Computed values

At the r2SCAN+D3(BJ)-ATM level, Mg2SnGeO6 (C2/m, monoclinic) (remark: doubtful) shows a directional harmonic mean hole mass ⟨1/m_h*⟩⁻¹ of 1.968 m₀. At the r²SCAN level, Al4P2AsSb (I-4, tetragonal) shows a directional harmonic mean hole mass ⟨1/m_h*⟩⁻¹ of 0.414 m₀ and an ω_max(Γ) of the simulation cell of 421.0 cm-1. At the WC level, TlLaTe2 (R3m, rhombohedral) shows a directional harmonic mean hole mass ⟨1/m_h*⟩⁻¹ of 0.282 m₀. At the r²SCAN level, Ca3SbBr3 (Pm-3m, cubic) shows a directional harmonic mean hole mass ⟨1/m_h*⟩⁻¹ of 0.372 m₀. According to PBEsol, RbGaGeCl6 (P312, trigonal) (remark: doubtful) has a directional harmonic mean hole mass ⟨1/m_h*⟩⁻¹ of 7.024 m₀. According to PBEsol+D3, Cs2AgAuCd2Se4 (C2/m, monoclinic) has a directional harmonic mean hole mass ⟨1/m_h*⟩⁻¹ of 0.757 m₀. According to PBEsol, Mg2CdZnTe3Se (Pmm2) has a directional harmonic mean hole mass ⟨1/m_h*⟩⁻¹ of 0.557 m₀, a G_Hill of 14.92 GPa, an E_VRH of 40.03 GPa, an ω_max(Γ) of the simulation cell of 279.1 cm-1, an enthalpy of mixing ΔH_mix from the Pmm2 end members Mg2CdZnTe4 and Mg2CdZnSe4 of 14.58 meV per atom and a VRH Poisson's ratio of 0.342. According to PBEsol, MgAc2O4 (I4/mmm) has a directional harmonic mean hole mass ⟨1/m_h*⟩⁻¹ of 1.430 m₀, a G_Hill of 79.38 GPa, an E_VRH of 200.6 GPa, a C11 of 256.3 GPa and a C12 of 62.97 GPa. According to LDA, RbLi2Sb (Amm2, orthorhombic) (remark: doubtful) has a directional harmonic mean hole mass ⟨1/m_h*⟩⁻¹ of 0.425 m₀. At the PBEsol level, ordered SnSe1.25S0.75 (Cm, monoclinic) (remark: doubtful: the gap is so narrow that the bands may be inverted) shows a directional harmonic mean hole mass ⟨1/m_h*⟩⁻¹ of 0.611 m₀. According to TASK, ordered Sc0.875Ga0.125N (I4/mmm, tetragonal) has a directional harmonic mean hole mass ⟨1/m_h*⟩⁻¹ of 0.370 m₀. At the PBEsol level, Cs2CdZn2O4 (C2/m, monoclinic) (remark: doubtful) shows a directional harmonic mean hole mass ⟨1/m_h*⟩⁻¹ of 1.873 m₀. According to HSE06, CdHgZnSe3 (Cm, monoclinic) has a directional harmonic mean hole mass ⟨1/m_h*⟩⁻¹ of 0.204 m₀ and an enthalpy of mixing ΔH_mix from the P3m1 end members Hg2ZnSe3 and Cd2ZnSe3 of 1.147 meV per atom. According to LMBJ, zinc silicon nitride (R3m, rhombohedral) has a directional harmonic mean hole mass ⟨1/m_h*⟩⁻¹ of 0.812 m₀. According to rev-vdW-DF2, LiIn2SbTe2 (I-4m2, tetragonal) (remark: doubtful: the gap is so narrow that the bands may be inverted) has a directional harmonic mean hole mass ⟨1/m_h*⟩⁻¹ of 0.089 m₀. According to PBEsol+U+D3(BJ), Zn2BiSbO6 (R-3, rhombohedral) has a directional harmonic mean hole mass ⟨1/m_h*⟩⁻¹ of 1.199 m₀, a G_Hill of 55.53 GPa, an E_VRH of 147.8 GPa, a C11 of 260.8 GPa and a C12 of 122.6 GPa.